compound; case; method; remark; density of states N(E) averaged over approximately EF ± 0.2 eV [states/eV per atom]
F6PdRb; (11-20)-oriented slab, slab thickness of about 8 Å, surface indexed in the ordered cell; HSE06; doubtful: the average over energy may be far from the value at the Fermi level itself, and can even change the other way; 0.459